In₃GaAsSb₃ (space group Pmm2, no. 25)
functional: TPSS
calculated band gap: 0.00 eV

Ag₂Co₃ (space group R-3m, no. 166), on the lattice of Ag2Cu3
functional: PBEsol
calculated band gap: 0.00 eV

θ-TaN (space group P-6m2, no. 187), -3% biaxial strain in the (0001) plane
functional: PBE
calculated band gap: 0.00 eV
expt.: unstrained TaN (ε, hexagonal, P-62m): band gap = 0 eV (a metal, no gap)

NbS₂Cl₂ (space group C2/m, no. 12), -1.2% uniaxial strain along [001]
functional: HSE06@PBE
calculated band gap: 2.25 eV
expt.: unstrained NbS2Cl2 (C2/m): band gap = 1.89 eV (single crystal, 298 K, indirect, optical absorption)